Au3Ag4Sn2(001) surface in C2/m, 16.7 Å film | r²SCAN+SOC | theoretical band gap 0.00 eV
In6NAs5 in Cm, V_In⁰ (site 2 of 4), 36-atom cell | r2SCAN meta-GGA | largest shift of a host atom 0.653 Å
Hf3Zr2S8Te2 in Cm | optPBE-vdW (remark: doubtful: it includes the strain energy of another functional's geometry) | formation energy -1.56 eV/atom
Ag4Sn in I4/m, (101) surface, 7.1 Å film | r²SCAN+D3(BJ)+SOC (remark: doubtful: it includes the strain energy of another functional's geometry) | surface energy 1.19 J/m2
Mg3Cd2Zn3O8 in Cm, neutral Mg vacancy (site 1 of 3), 32-atom cell | HSE06 hybrid DFT | theoretical widest gap near the Fermi level 1.190 eV | theoretical gap between filled and empty levels 0.187 eV | net spin moment of the cell 2 μB | largest spin moment on one atom 0.490 μB
K2TiNbO6 in P4mm, V_O⁰ (site 4 of 4), 30-atom cell | HSE06 hybrid DFT | density of states within about 0.4 eV of the Fermi level 0.000 states/eV per atom | net spin moment of the cell 1 μB | largest spin moment on one atom 0.485 μB
ε-FeSi in P213, Zn substituting for Fe, 1 in 16 | r²SCAN+rVV10 | substitution energy 1.35 eV
Nb2Mo in I4/mmm, (001) surface, 14.6 Å film | r2SCAN meta-GGA | surface energy 2.65 J/m2